r2SCAN+D3(BJ) gives the (100) surface plane of tetragonal CsKS (space group P4/nmm) (10.1 Å thin film) a CBM depth below vacuum of 0.8 eV.
PBEsol gives the (010) surface plane of orthorhombic Sr₂HfTe₄ (space group Pbam) (13.1 Å thin film) a surface energy of 0.5 J m⁻².
When BaCrO4 (Pnma) is measured, the formation enthalpy is -342.2 kcal/mol (298 K). PBEsol gives orthorhombic BaCrO₄ (space group Cmcm) an E_form of -2.5 eV/atom.
HLE17 predicts that the (101̄0) surface plane of hexagonal TaAs (space group P6₃/mmc) (17.3 Å thin film) has an electron work function of 5.3 eV.
rev-vdW-DF2 predicts that Re substituting for Si in fluorite-type CoSi2 (space group Fm-3m) (1 in 16) (remark: doubtful: it includes the strain energy of another functional's geometry) has a substitution energy E_sub of 0.6 eV.
r²SCAN predicts that Pt_Au in monoclinic Sr₂AuZn₅ (space group P2₁/m) (on 1 of 4 sublattice sites) has a lattice constant a of 4.482 Å, a b of 9.126 Å, a unit cell dimension c of 8.657 Å, a ⟨dNN⟩ (dopant site, 3-fold coordination) of 2.620 Å and a lattice volume change on a per-atom basis of -0.624 %.
r²SCAN predicts that Ag7AuAl2Sb (space group Cm) has a cell volume per atom of 18 Å3/atom.
r2SCAN+D3(BJ) gives monoclinic NbTeSeI₂ (space group C2/m) an average electron effective mass of 0.68 mₑ.
SevenNet-0 (machine-learned potential) predicts that monoclinic Pd₃Te₃Se (space group Cm) (remark: doubtful: it relaxed to a cell whose proportions differ from the given one's by over 8%) has an E_form of -0.4 eV/atom.
HISS predicts that the (100) surface plane of tetragonal SrPt₂CuGa (space group I4̄m2) (4.2 Å thin film) has a calculated energy gap of 0.0 eV.
HSE06 predicts that Ge_Al in tetragonal Rh₂PtAl (space group I4̄m2) (on 1 of 8 sublattice sites) has a density of states N(E) averaged over approximately EF ± 0.4 eV of 0.742 states/eV per atom.
r²SCAN predicts that the (100) surface plane of orthorhombic TiCoGe (space group Pnma) (6.1 Å thin film) has an electron work function of 3.2 eV.
PET-OMat-S (machine-learned potential) predicts that tetragonal YLu₃Cu₄C₄ (space group I4̄2m) has an E_form of -0.2 eV/atom.
PBEsol+DMFT gives monoclinic CrRh₅ (space group Cm) a maximum long-time d-shell magnetic moment in the paramagnetic phase of 0.627 μ_B, a maximum instantaneous local moment of a d shell of 2.223 μ_B and a ratio of the quasiparticle effective mass to the band mass of 1.297.
MACE-MPA-0 (machine-learned potential) predicts that cubic ZrIrCoZn (space group F4̄3m) has an E_form of -0.5 eV/atom.
r²SCAN predicts that Rbᵢ× in orthorhombic Rb₂CdSn (space group Cmcm) (32-site supercell) (remark: doubtful: the moment doesn't fit the electron count, so bands are partly filled on this k-mesh) has a total spin moment ms of the cell of 0.748 μ_B and a largest local magnetic moment (spin contribution) of 0.019 μ_B.
r²SCAN predicts that La2RhSn4 (space group Amm2) has a lattice constant a of 4.582 Å, a b of 4.626 Å, a unit cell dimension c of 17.88 Å, a density of 7.499 g cm⁻³, a nearest-neighbor distance averaged over all atoms of 2.875 Å and a shortest nearest-neighbor distance of 2.576 Å.
BEEF-vdW predicts that v_N× (next to 2 Al and 3 Mg) in monoclinic Mg₃InAlN₄ (space group Cc) (36-atom supercell, referenced to the pure elements) (remark: doubtful: it includes the strain energy of another functional's geometry) has a formation energy of 4.3 eV.
HSE06 gives the (110) surface plane of tetragonal V₃Rh₂Pt (space group P4/mmm) (5.7 Å thin film) a density of states N(E) averaged over approximately EF ± 0.2 eV of 0.751 states/eV per atom.
r2SCAN+SOC gives the (010) surface plane of orthorhombic HfIrAl₂ (space group Cmcm) (4.8 Å thin film) (remark: doubtful: it includes the strain energy of another functional's geometry) a surface energy of 2.1 J m⁻².
HSE06 gives Ga_Sb× (site 3 of 5) in orthorhombic ordered Ga₀.₆₂₅Al₀.₃₇₅Sb (space group Amm2) (32-atom supercell, referenced to the pure elements) (remark: doubtful: it includes the strain energy of another functional's geometry) a formation energy of 2.3 eV.
r2SCAN+rVV10+SOC gives Se_P in tetragonal Ni₈In₂P (space group P4/mmm) (on 1 of 4 sublattice sites) a substitution energy E_sub of 1.7 eV.
v2-sregTM gives orthorhombic CaAgGa₃ (space group Fmm2) a density of states N(E) averaged over approximately EF ± 0.4 eV of 0.338 states/eV per atom.
r2SCAN+rVV10 gives Sb_Ni in cubic Ni₂GeO₄ (space group Fd3̄m) (on 1 of 8 sublattice sites) a total spin moment ms of the cell of 13 μ_B and a largest local magnetic moment (spin contribution) of 1.652 μ_B.